Calculated properties

crystal	system	theory	remark	segregation energy from a substitutional site in bulk Ru (negative if bound) [eV]
hcp Ru (20-21)[1-210] symmetric tilt grain boundary containing Al	substituting for Ru 2.2 Å from the boundary plane, one solute atom per 0.72 nm²	r2SCAN	this method missed its lab check	-0.25